Computed values

[HSE06 hybrid DFT] YCsO2 (P63/mmc), pressure: 10 GPa: calculated Eg^dir = 4.521 eV
[DFT-LDA] CClN (R3m): min. optical phonon freq. at Γ (imag. as negative) = 150.3 1/cm
[r2SCAN+rVV10] ReMoS4 (P-6m2), pressure: 0.5 GPa: volume = 17.9 A^3/atom
[GW (G0W0@PBE)] LaYO3 (P3m1): calculated Eg^dir = 6.289 eV
[DFT (PBEsol)] SnPb3Te4 (Cmmm) (remark: doubtful: the gap is so narrow that the bands may be inverted): CBM effective mass = 0.11 m0
[PBE+U] Ho5Eu3Rh2Cd2 (F-43m): unit-cell parameter a = 13.94 Å
[HSE06+D3(BJ)] V2Nb2S5Se3 (Pm), no spin: calculated Eg = 0.00 eV
[HSE06 hybrid DFT] Zr5Se6Te4 (P-3m1), +1% biaxial strain in the (0001) plane, other dimensions held: density of states N(E) averaged over approximately EF ± 0.4 eV = 0.169 states/eV per atom
[HSE06 hybrid DFT] NbScCa2O6 (Fm-3m): volume = 12.8 A^3/atom
[BEEF-vdW] InBPSb (P3m1) (remark: without LO-TO splitting): highest Γ-point phonon frequency = 638 1/cm
[r2SCAN meta-GGA] ZrFeGa (P-62m): unit-cell parameter a = 6.999 Å, c lattice constant = 3.255 Å, density = 7.820 g/cm3, nearest-neighbor distance averaged over all atoms = 2.571 Å
[PET-OMat-S (machine-learned potential)] Au2PtMn (P4/mmm) (remark: not the ground state): C44 = 71.01 GPa, νH = 0.359, longitudinal sound speed in the polycrystalline material = 3.616 km s⁻¹, transverse elastic wave velocity in the polycrystal = 1.695 km s⁻¹, Debye temperature (elastic) = 223.3 K